Relaxed structures from a DFT study of an O vacancy near the interface of SiO2 on Si(001) (model 2)

They can include metastable forms and reference structures, such as a clean host or a free molecule. Learned potentials proposed many of the starting structures, and made any amorphous part.

A reaction's end (ClH7O83Si167), relaxed in r2SCAN:
258
Lattice="12.1738 0 0 0 12.1738 0 0.0833 -0.0539 29.9199" pbc="T T T"
H 12.115 8.197 0.056
Si 9.06 6.964 0.211
Si 7.015 10.759 0.539
Si 4.089 5.254 0.686
O 7.845 7.951 0.66
Si 0.932 0.419 0.81
O 8.592 5.593 0.934
H 3.516 1.238 1.135
Si 10.043 3.021 1.081
O 3.843 6.808 1.063
Si 11.157 7.769 1.09
O 2.039 11.433 1.142
Si 4.902 1.768 1.229
Si 0.007 4.104 1.224
Si 10.903 11.656 1.248
Si 7.307 8.857 1.939
O 2.977 9.114 1.886
Si 6.14 0.063 2.216
Si 8.724 4.603 2.232
Si 1.125 2.344 2.294
Si 4.726 3.766 2.381
Si 3.528 7.664 2.417
Si 9.912 1.161 2.472
Si 12.045 6.081 2.461
Si 10.985 9.671 2.46
Si 2.506 10.578 2.455
Si 6.73 4.288 3.536
Si 5.579 8.015 3.504
Si 7.924 0.676 3.632
Si 9.024 9.206 3.617
Si 4.345 11.509 3.615
Si 2.944 3.015 3.683
Si 1.784 6.691 3.705
Si 10.264 5.474 3.819
Si 0.626 10.239 3.825
Si 11.637 1.824 3.867
Si 6.124 6.144 4.895
Si 3.67 1.176 4.976
Si 7.304 2.494 4.986
Si 2.384 4.853 5.048
Si 9.632 7.368 5.04
Si 4.931 9.728 5.015
Si 8.485 11.011 5.015
Si 0.04 12.122 5.125
Si 10.967 3.67 5.15
Si 1.212 8.448 5.167
Si 5.482 1.848 6.344
Si 4.284 5.497 6.302
Si 1.885 0.578 6.415
Si 9.109 3.052 6.419
Si 7.851 6.726 6.402
Si 11.492 7.909 6.431
Si 3.094 9.114 6.4
Si 6.696 10.38 6.401
Si 10.328 11.559 6.401
Si 0.61 4.288 6.481
Si 6.088 0.033 7.734
Si 4.878 3.678 7.707
Si 3.674 7.291 7.737
Si 9.733 1.214 7.758
Si 1.245 2.416 7.764
Si 8.501 4.893 7.755
Si 12.137 6.109 7.81
Si 7.279 8.556 7.765
Si 10.932 9.751 7.781
Si 2.476 10.939 7.775
Si 7.914 0.605 9.105
Si 11.58 1.8 9.113
Si 3.062 3.059 9.105
Si 6.688 4.268 9.11
Si 10.316 5.485 9.148
Si 1.828 6.737 9.112
Si 5.46 7.941 9.118
Si 9.105 9.15 9.13
Si 0.615 10.355 9.117
Si 4.285 11.602 9.119
Si 2.439 4.896 10.442
Si 6.105 6.122 10.45
Si 12.191 -0.013 10.512
Si 3.654 1.234 10.495
Si 7.28 2.41 10.455
Si 10.942 3.623 10.455
Si 9.729 7.343 10.485
Si 1.224 8.555 10.502
Si 4.874 9.783 10.476
Si 8.528 10.981 10.499
Si 9.111 2.979 11.795
Si 0.601 4.277 11.777
Si 4.282 5.504 11.783
Si 7.908 6.753 11.833
Si 3.049 9.22 11.847
Si 6.692 10.393 11.839
Si 1.843 0.606 11.884
Si 5.475 1.821 11.863
Si 11.545 7.962 11.855
Si 10.366 11.545 11.886
Si 8.49 4.841 13.061
Si 12.124 6.087 13.127
Si 3.718 7.363 13.093
Si 9.715 1.187 13.226
Si 1.229 2.487 13.156
Si 4.894 3.696 13.165
Si 7.369 8.621 13.206
Si 6.018 -0.022 13.255
Si 10.992 9.753 13.323
Si 2.43 10.973 13.335
Si 1.838 6.775 14.319
Si 10.253 5.414 14.441
Si 11.577 1.891 14.503
Si 3.075 3.089 14.497
Si 6.742 4.289 14.51
Si 5.534 7.977 14.483
Si 7.859 0.532 14.575
Si 9.156 9.171 14.697
Si 4.248 11.538 14.749
Si 0.615 10.384 14.765
Si 2.523 5.038 15.675
Si 7.368 2.449 15.826
Si 6.383 6.228 15.796
Si 9.444 7.103 15.843
Si 10.932 3.683 15.896
Si 1.203 8.362 15.926
Si 12.159 0.198 16.005
Si 3.64 1.332 15.961
Si 4.866 9.59 16.077
Si 8.494 10.992 16.119
O 7.902 6.668 16.423
Si 0.515 4.868 16.941
Si 4.242 6.074 16.991
Si 11.638 7.106 17.017
Si 10.104 0.269 17.194
Si 5.545 1.997 17.197
Si 9.27 2.518 17.224
Si 1.724 1.151 17.328
Si 3.233 8.254 17.265
Si 6.759 9.967 17.486
O 5.239 3.326 18.082
O 6.04 0.874 18.263
H 2.1 0.167 18.371
Si 1.366 3.301 18.467
O 11.584 7.805 18.501
Si 4.263 4.472 18.671
O 8.803 2.898 18.766
O 10.343 10.077 18.834
O 3.016 8.573 18.87
O 2.822 3.797 19.026
Si 6.028 11.597 18.966
O 8.98 7.936 19.228
Cl 10.267 5.364 19.288
Si 7.403 8.41 19.266
Si 10.607 11.604 19.296
H 11.37 4.697 19.369
O 6.405 7.116 19.445
Si 10.472 8.572 19.375
O 4.546 11.359 19.588
O 0.385 3.183 19.777
O 12.148 11.793 19.809
O 4.933 4.982 20.052
O 7.076 11.579 20.196
Si 8.803 2.946 20.388
Si 3.003 8.351 20.477
H 7.24 9.176 20.519
Si 5.482 6.399 20.594
O 9.667 11.947 20.575
O 2.404 0.048 20.817
O 4.192 7.332 20.92
O 11.088 8.675 20.86
O 7.924 1.723 20.969
O 10.299 2.706 20.95
O 8.146 4.282 21.031
O 1.533 7.87 20.952
Si 3.714 11.277 20.967
Si 0.823 -0.017 21.146
Si 8.177 0.137 21.109
Si 11.878 2.789 21.198
O 3.269 9.752 21.22
O 0.318 1.401 21.716
Si 0.09 7.929 21.689
O 11.742 6.414 21.83
O 6.382 6.03 21.895
O 4.631 11.726 22.215
O 12.174 3.882 22.325
Si 7.285 4.746 22.328
O 0.632 11.045 22.276
H 8.045 11.883 22.5
O 6.396 3.479 22.804
Si 11.977 5.329 22.984
O 0.145 8.676 23.131
Si 12.216 10.244 23.53
O 8.223 5.162 23.588
O 1.145 5.774 23.74
Si 4.609 -0.014 23.77
O 4.925 1.559 23.82
O 10.693 10.749 23.768
O 10.779 5.376 24.049
Si 6.059 2.644 24.144
O 3.141 11.859 24.377
Si 9.41 4.785 24.628
O 5.717 11.382 24.635
O 9.589 3.175 24.741
O 7.344 1.873 24.779
O 8.208 10.608 24.797
O 0.94 10.513 24.857
O 3.227 5.192 25.041
O 5.601 6.32 24.984
O 6.309 8.859 24.96
Si 9.724 11.09 25.02
O 9.652 0.533 25.216
O 5.469 3.701 25.206
Si 1.644 5.39 25.211
Si 8.835 1.919 25.425
Si 6.724 10.368 25.363
Si 2.371 10.967 25.475
O 0.95 3.971 25.623
Si 4.727 5.079 25.552
Si 6.028 7.585 25.897
O 3.275 9.688 25.882
O 9.162 5.444 26.087
O 1.279 6.613 26.213
O 10.33 10.189 26.214
O 2.894 2.45 26.565
O 0.431 1.551 26.825
Si 1.359 2.904 26.78
O 7.356 7.245 26.752
O 4.831 7.904 26.933
O 2.147 11.766 26.86
O 8.74 2.227 27.008
O 6.66 10.524 26.992
H 3.606 2.639 27.187
O 4.703 5.182 27.167
Si 8.256 6.02 27.295
Si 3.708 8.995 27.29
O 12.006 8.494 27.498
Si 1.081 7.427 27.602
Si 11.128 9.873 27.571
Si 0.904 0.227 27.668
O 7.286 4.811 27.792
O 12.019 11.197 27.866
O 2.409 8.297 27.951
O 5.404 2.923 28.103
O 1.131 3.688 28.159
Si 5.751 4.513 28.186
O 5.488 0.296 28.263
O 4.396 10.06 28.313
Si 5.814 10.868 28.361
O 9.278 0.16 28.486
Si 8.859 1.726 28.525
O 9.147 6.592 28.526
O 0.904 6.276 28.745
O 9.991 9.793 28.75
Si 5.846 1.673 29.049
O 1.285 0.744 29.159
O 7.442 1.817 29.293
Si 1.299 4.786 29.31
O 9.856 2.662 29.389
O 5.486 5.127 29.647
Si 9.383 11.102 29.574
O 2.871 4.721 29.762

A reaction's end (ClH7O83Si167), relaxed in r2SCAN:
258
Lattice="12.1738 0 0 0 12.1738 0 0.0833 -0.0539 29.9199" pbc="T T T"
H 12.113 8.185 0.058
Si 9.059 6.957 0.224
Si 7.015 10.755 0.542
Si 4.084 5.255 0.674
O 7.844 7.95 0.664
Si 0.926 0.418 0.813
O 8.585 5.593 0.954
H 3.52 1.238 1.128
Si 10.045 3.02 1.106
O 3.845 6.808 1.063
Si 11.156 7.766 1.097
O 2.035 11.433 1.144
Si 4.906 1.767 1.224
Si 0.007 4.107 1.224
Si 10.899 11.655 1.258
Si 7.306 8.854 1.943
O 2.974 9.112 1.89
Si 6.139 0.062 2.217
Si 8.72 4.602 2.25
Si 1.122 2.345 2.297
Si 4.724 3.767 2.373
Si 3.527 7.661 2.418
Si 9.911 1.158 2.489
Si 12.044 6.079 2.469
Si 10.984 9.668 2.467
Si 2.502 10.577 2.458
Si 6.723 4.285 3.543
Si 5.576 8.012 3.508
Si 7.919 0.673 3.64
Si 9.022 9.202 3.623
Si 4.343 11.51 3.617
Si 2.944 3.016 3.682
Si 1.783 6.69 3.71
Si 10.264 5.472 3.83
Si 0.624 10.238 3.831
Si 11.638 1.824 3.878
Si 6.116 6.141 4.902
Si 3.667 1.176 4.979
Si 7.297 2.49 4.995
Si 9.627 7.366 5.049
Si 4.927 9.727 5.017
Si 8.481 11.007 5.021
Si 2.38 4.851 5.053
Si 0.038 12.12 5.134
Si 10.963 3.668 5.162
Si 1.209 8.446 5.171
Si 4.277 5.495 6.312
Si 1.884 0.578 6.422
Si 5.475 1.844 6.353
Si 9.101 3.05 6.429
Si 7.843 6.722 6.408
Si 11.487 7.907 6.437
Si 3.09 9.112 6.404
Si 6.691 10.375 6.406
Si 10.323 11.557 6.408
Si 0.606 4.286 6.49
Si 6.083 0.027 7.741
Si 4.87 3.675 7.718
Si 3.666 7.291 7.745
Si 9.726 1.212 7.767
Si 1.24 2.414 7.774
Si 8.488 4.892 7.766
Si 12.13 6.108 7.818
Si 7.268 8.552 7.772
Si 10.925 9.748 7.787
Si 2.473 10.937 7.78
Si 7.907 0.602 9.114
Si 11.574 1.797 9.122
Si 3.056 3.054 9.118
Si 6.674 4.269 9.125
Si 1.82 6.737 9.12
Si 5.449 7.941 9.13
Si 9.095 9.146 9.133
Si 0.609 10.355 9.119
Si 4.282 11.592 9.127
Si 10.306 5.485 9.155
Si 2.433 4.897 10.45
Si 12.183 -0.02 10.519
Si 3.651 1.221 10.501
Si 7.267 2.407 10.465
Si 10.933 3.622 10.461
Si 6.085 6.125 10.469
Si 9.715 7.342 10.493
Si 1.215 8.557 10.508
Si 4.864 9.778 10.497
Si 8.518 10.974 10.505
Si 9.101 2.977 11.8
Si 0.594 4.278 11.779
Si 4.261 5.511 11.809
Si 7.892 6.756 11.845
Si 1.843 0.584 11.888
Si 5.463 1.817 11.875
Si 11.534 7.97 11.856
Si 3.033 9.213 11.867
Si 6.687 10.394 11.855
Si 10.356 11.533 11.89
Si 1.236 2.474 13.135
Si 8.472 4.839 13.063
Si 12.117 6.098 13.12
Si 3.685 7.364 13.136
Si 9.703 1.176 13.22
Si 4.879 3.693 13.177
Si 7.357 8.624 13.227
Si 6.01 -0.021 13.272
Si 10.977 9.747 13.342
Si 2.411 10.955 13.364
Si 10.247 5.432 14.416
Si 1.794 6.783 14.37
Si 11.591 1.856 14.461
Si 3.054 3.088 14.502
Si 6.729 4.279 14.518
Si 5.518 7.988 14.504
Si 7.855 0.537 14.592
Si 9.143 9.171 14.727
Si 0.589 10.363 14.806
Si 4.239 11.528 14.763
Si 2.481 5.027 15.697
Si 10.967 3.672 15.796
Si 6.365 6.223 15.79
Si 7.376 2.453 15.852
Si 9.424 7.09 15.86
Si 12.142 0.199 16.012
Si 3.626 1.328 15.955
Si 1.139 8.339 16.02
Si 4.852 9.59 16.114
Si 8.481 11.004 16.146
O 7.882 6.651 16.425
Si 0.475 4.809 16.979
Si 4.222 6.079 16.97
Si 11.57 7.008 17.104
Si 10.089 0.298 17.218
Si 5.529 1.989 17.189
Si 9.339 2.622 17.167
Si 1.721 1.132 17.332
Si 3.212 8.244 17.303
Si 6.746 9.978 17.534
O 5.241 3.333 18.055
O 5.963 0.857 18.265
H 2.086 0.131 18.364
Si 1.359 3.261 18.495
O 9.104 3.377 18.628
Si 4.27 4.484 18.632
O 11.404 7.465 18.673
O 10.471 9.962 18.761
O 3.021 8.517 18.918
O 2.829 3.805 19.015
Si 5.959 11.599 19.004
Si 7.341 8.434 19.344
Si 10.597 11.511 19.26
O 8.91 7.955 19.377
Si 10.435 8.5 19.444
O 6.354 7.133 19.495
O 4.467 11.327 19.583
O 12.101 11.771 19.832
O 0.514 3.074 19.862
O 4.92 4.976 20.026
Si 8.915 3.093 20.215
O 6.936 11.641 20.297
O 7.977 1.801 20.412
Si 2.989 8.314 20.529
O 9.562 11.803 20.481
Si 5.457 6.371 20.632
H 7.119 9.222 20.575
O 2.346 0.024 20.822
O 10.327 2.69 20.867
O 11.083 8.692 20.906
Si 8.153 0.286 20.955
H 2.958 3.618 20.985
O 8.279 4.363 20.994
O 4.165 7.288 20.997
O 1.512 7.838 20.987
Si 3.658 11.26 20.979
Si 11.89 2.753 21.223
Si 0.771 12.125 21.175
O 3.245 9.727 21.251
Si 0.067 7.901 21.723
O 0.223 1.334 21.791
O 11.692 6.387 21.818
O 6.374 5.943 21.903
Cl 3.113 3.259 22.214
O 4.582 11.725 22.213
Si 7.367 4.715 22.302
O 0.624 10.973 22.272
H 8.084 0.22 22.417
O 12.085 3.851 22.364
O 6.601 3.354 22.747
Si 11.957 5.317 22.988
O 0.129 8.629 23.177
Si 12.212 10.207 23.549
O 8.258 5.175 23.579
O 1.145 5.768 23.708
Si 4.605 -0.025 23.768
O 5.005 1.525 23.827
O 10.697 10.733 23.779
Si 6.136 2.616 24.114
O 10.798 5.407 24.095
O 3.135 11.892 24.395
Si 9.428 4.793 24.64
O 5.688 11.329 24.624
O 9.609 3.181 24.735
O 7.377 1.858 24.844
O 8.205 10.666 24.781
O 0.945 10.506 24.864
O 3.236 5.219 25.028
O 5.618 6.339 24.953
O 6.374 8.846 24.97
Si 9.732 11.099 25.025
O 5.501 3.734 25.082
O 9.705 0.541 25.233
Si 1.65 5.397 25.183
Si 8.883 1.923 25.445
Si 6.736 10.369 25.36
Si 4.748 5.085 25.495
Si 2.373 10.976 25.479
O 0.966 3.976 25.607
Si 6.045 7.58 25.896
O 3.285 9.699 25.874
O 9.158 5.435 26.101
O 1.27 6.618 26.187
O 10.306 10.178 26.221
O 2.908 2.464 26.547
O 0.442 1.556 26.816
Si 1.37 2.91 26.765
O 7.344 7.217 26.785
O 4.831 7.902 26.912
O 2.145 11.761 26.872
O 8.812 2.245 27.025
O 6.67 10.528 26.99
O 4.742 5.158 27.113
H 3.614 2.628 27.181
Si 8.258 5.999 27.315
Si 3.711 8.993 27.276
O 12.006 8.498 27.492
Si 1.079 7.426 27.579
Si 11.122 9.873 27.57
Si 0.898 0.231 27.666
O 7.304 4.779 27.813
O 2.411 8.292 27.929
O 12.005 11.206 27.852
O 5.399 2.909 28.088
O 1.134 3.686 28.148
Si 5.756 4.498 28.166
O 5.487 0.287 28.267
O 4.404 10.047 28.308
Si 5.819 10.86 28.358
O 9.28 0.157 28.497
Si 8.876 1.727 28.537
O 9.152 6.577 28.541
O 0.899 6.275 28.724
O 9.997 9.79 28.761
Si 5.849 1.667 29.042
O 1.27 0.744 29.162
O 7.445 1.821 29.276
Si 1.291 4.788 29.297
O 9.863 2.654 29.418
O 5.467 5.127 29.618
Si 9.383 11.097 29.582
O 2.859 4.727 29.76

A reaction's end (ClH7O83Si167), relaxed in r2SCAN:
258
Lattice="12.1738 0 0 0 12.1738 0 0.0833 -0.0539 29.9199" pbc="T T T"
H 12.118 8.19 0.052
Si 9.06 6.96 0.198
Si 7.02 10.756 0.541
Si 4.104 5.259 0.658
O 7.845 7.942 0.661
Si 0.927 0.418 0.811
O 8.598 5.582 0.913
H 3.515 1.245 1.115
Si 10.05 3.02 1.086
O 3.858 6.81 1.052
Si 11.155 7.767 1.085
O 2.036 11.433 1.141
Si 4.901 1.771 1.214
Si 0.014 4.109 1.215
Si 10.9 11.654 1.256
Si 7.307 8.851 1.938
O 2.977 9.112 1.882
Si 6.135 0.065 2.211
Si 8.723 4.606 2.224
Si 1.121 2.346 2.293
Si 4.727 3.771 2.364
Si 3.531 7.66 2.408
Si 9.906 1.162 2.476
Si 12.044 6.08 2.458
Si 10.983 9.666 2.462
Si 2.503 10.575 2.453
Si 6.727 4.289 3.531
Si 5.577 8.013 3.505
Si 7.915 0.677 3.634
Si 9.02 9.203 3.619
Si 4.341 11.51 3.615
Si 2.945 3.02 3.674
Si 1.785 6.69 3.699
Si 10.259 5.476 3.815
Si 0.624 10.236 3.826
Si 11.631 1.828 3.869
Si 6.117 6.141 4.898
Si 3.663 1.179 4.973
Si 7.293 2.494 4.989
Si 2.378 4.853 5.046
Si 9.625 7.365 5.043
Si 4.926 9.727 5.015
Si 8.476 11.009 5.017
Si 0.031 12.123 5.122
Si 10.955 3.673 5.153
Si 1.21 8.443 5.165
Si 4.276 5.494 6.307
Si 1.874 0.583 6.411
Si 5.47 1.847 6.351
Si 9.094 3.055 6.424
Si 7.843 6.723 6.408
Si 11.487 7.904 6.431
Si 3.089 9.108 6.402
Si 6.688 10.376 6.407
Si 10.319 11.56 6.402
Si 0.601 4.29 6.48
Si 6.075 0.029 7.742
Si 4.865 3.676 7.721
Si 3.664 7.284 7.745
Si 9.723 1.217 7.76
Si 1.233 2.42 7.767
Si 8.482 4.892 7.77
Si 12.126 6.106 7.817
Si 7.265 8.551 7.776
Si 10.921 9.747 7.777
Si 2.459 10.939 7.764
Si 7.905 0.608 9.108
Si 11.569 1.807 9.118
Si 3.045 3.061 9.118
Si 6.668 4.27 9.135
Si 1.815 6.733 9.123
Si 5.447 7.929 9.134
Si 9.098 9.147 9.13
Si 0.602 10.353 9.111
Si 4.258 11.595 9.114
Si 10.303 5.48 9.157
Si 12.184 -0.012 10.502
Si 3.644 1.228 10.495
Si 7.279 2.409 10.472
Si 10.933 3.625 10.476
Si 2.418 4.896 10.465
Si 6.072 6.115 10.494
Si 9.705 7.335 10.49
Si 1.198 8.554 10.505
Si 4.826 9.773 10.473
Si 8.52 10.981 10.494
Si 9.108 2.981 11.825
Si 0.584 4.282 11.813
Si 4.237 5.504 11.838
Si 6.655 10.397 11.794
Si 1.834 0.598 11.881
Si 5.468 1.813 11.863
Si 7.895 6.745 11.858
Si 11.519 7.954 11.855
Si 3.01 9.201 11.871
Si 10.365 11.553 11.878
Si 8.494 4.839 13.111
Si 9.741 1.186 13.246
Si 1.237 2.472 13.163
Si 4.888 3.672 13.182
Si 12.086 6.099 13.161
Si 3.614 7.349 13.171
Si 7.275 8.635 13.168
Si 6.028 12.139 13.239
Si 10.955 9.748 13.304
Si 2.412 10.972 13.343
Si 11.612 1.894 14.539
Si 3.08 3.042 14.519
Si 6.722 4.289 14.531
Si 10.244 5.455 14.513
Si 1.73 6.766 14.456
Si 5.464 7.977 14.495
Si 7.872 0.53 14.566
Si 9.044 9.246 14.614
Si 4.27 11.516 14.729
Si 0.575 10.372 14.75
Si 2.537 4.986 15.712
Si 7.428 2.448 15.805
Si 6.287 6.226 15.807
Si 9.266 7.224 15.75
Si 11.014 3.712 15.945
Si 12.154 0.15 16.011
Si 3.704 1.277 15.974
Si 1.099 8.421 16.042
Si 4.818 9.582 16.106
Si 8.463 11.011 16.143
O 7.792 6.732 16.41
H 11.731 6.007 16.759
Si 11.277 7.403 16.99
Si 4.194 6.028 17.057
Si 10.099 0.285 17.235
Si 5.633 2.01 17.19
Si 9.342 2.601 17.192
Si 0.831 4.284 17.152
Si 1.885 0.644 17.343
Si 3.183 8.233 17.323
Si 6.702 9.993 17.521
O 5.502 3.434 17.979
H 2.276 11.56 18.036
O 6.053 0.922 18.319
Si 1.678 2.646 18.547
O 11.037 7.565 18.596
O 9.023 3.309 18.657
Si 4.334 4.326 18.675
Cl 0.996 5.603 18.834
O 3.027 8.552 18.93
O 10.306 10.039 18.88
O 3.139 3.259 18.969
Si 6.019 11.641 19.013
Si 10.604 11.571 19.324
O 6.257 7.064 19.449
Si 7.121 8.462 19.392
Si 10.241 8.577 19.552
O 4.533 11.415 19.626
O 8.695 8.129 19.678
O 12.147 11.741 19.834
O 0.737 2.656 19.868
O 4.865 4.886 20.097
O 7.08 11.639 20.242
Si 8.967 3.114 20.265
Si 2.985 8.326 20.537
O 8.049 1.844 20.628
Si 5.396 6.316 20.628
H 6.612 9.223 20.556
O 9.678 11.939 20.608
O 10.459 2.815 20.794
O 2.362 0.026 20.865
O 11.039 8.678 20.943
Si 8.206 0.292 21.042
O 8.332 4.396 21.031
O 4.108 7.239 20.999
O 1.49 7.926 21.006
Si 3.696 11.277 20.999
Si 12.007 2.665 21.197
O 3.319 9.732 21.245
Si 0.78 12.079 21.21
Si 12.219 7.9 21.736
O 11.727 6.365 21.789
O 0.162 1.238 21.892
O 6.364 5.95 21.885
O 0.168 3.835 22.24
O 4.615 11.732 22.24
Si 7.372 4.741 22.305
O 0.655 10.884 22.263
H 8.041 0.106 22.485
O 6.583 3.388 22.743
Si 12.028 5.259 22.915
O 0.082 8.588 23.213
O 8.242 5.199 23.599
Si 12.215 10.174 23.563
O 1.159 5.764 23.704
Si 4.606 0.014 23.785
O 4.945 1.585 23.788
O 10.713 10.746 23.785
O 10.823 5.252 23.976
Si 6.115 2.636 24.101
O 3.139 11.895 24.403
Si 9.44 4.768 24.609
O 9.557 3.155 24.728
O 5.713 11.416 24.659
O 7.335 1.835 24.823
O 8.208 10.634 24.774
O 5.59 6.367 24.94
O 6.314 8.89 24.949
O 0.963 10.477 24.866
O 3.238 5.194 25.012
Si 9.73 11.087 25.024
O 5.519 3.756 25.091
O 9.67 0.527 25.241
Si 1.654 5.391 25.18
Si 8.835 1.902 25.442
Si 6.73 10.395 25.359
Si 4.749 5.101 25.494
Si 2.385 10.964 25.482
O 0.972 3.97 25.606
Si 6.048 7.605 25.872
O 3.315 9.698 25.875
O 9.231 5.448 26.07
O 1.285 6.615 26.183
O 10.31 10.165 26.217
O 2.913 2.446 26.562
O 7.393 7.238 26.69
O 0.451 1.55 26.811
Si 1.377 2.905 26.766
O 4.872 7.912 26.939
O 2.148 11.746 26.875
O 8.758 2.23 27.021
O 6.682 10.533 26.992
O 4.738 5.17 27.111
H 3.626 2.662 27.173
Si 8.291 6.023 27.259
Si 3.735 8.995 27.282
O 12.022 8.499 27.489
Si 1.095 7.426 27.576
Si 11.128 9.869 27.567
Si 0.902 0.226 27.664
O 7.314 4.818 27.755
O 12.003 11.206 27.847
O 2.43 8.288 27.922
O 5.438 2.925 28.075
O 1.139 3.687 28.145
Si 5.778 4.518 28.147
O 5.503 0.299 28.26
O 4.412 10.061 28.312
Si 5.829 10.871 28.359
O 9.28 0.154 28.491
Si 8.87 1.722 28.535
O 9.151 6.604 28.51
O 0.914 6.277 28.721
O 10.002 9.786 28.757
Si 5.859 1.68 29.038
O 1.271 0.742 29.159
O 7.453 1.819 29.302
Si 1.307 4.789 29.293
O 9.871 2.654 29.395
O 5.492 5.135 29.605
Si 9.388 11.095 29.579
O 2.88 4.729 29.743
